{"compound": "2H-molybdenum diselenide", "system": "Ge at the Se position", "method": "HSE06", "distance from the Ge atom to its nearest neighbour, Mo (charge 0) [Å]": 2.45, "displacement of the Ge atom from the lattice site (charge 0) [Å]": 0.16, "distance from the Ge atom to its nearest neighbour, Mo (charge -1) [Å]": 2.52, "displacement of the Ge atom from the lattice site (charge -1) [Å]": 0.02}
{"compound": "2H-molybdenum ditelluride", "system": "Ge at the Te position", "method": "HSE06", "distance from the Ge atom to its nearest neighbour, Mo (charge 0) [Å]": 2.52, "displacement of the Ge atom from the lattice site (charge 0) [Å]": 0.66}